First-principles data

Task: estimate the HSE06+D3(BJ) result for Sr2Bi2O4BrCl (Amm2) (remark: doubtful: it includes the strain energy of another functional's geometry).
Answer: ΔH_mix relative to SrBiO₂Br (Cmcm) and SrBiO₂Cl (Cmcm) 2.431 meV atom⁻¹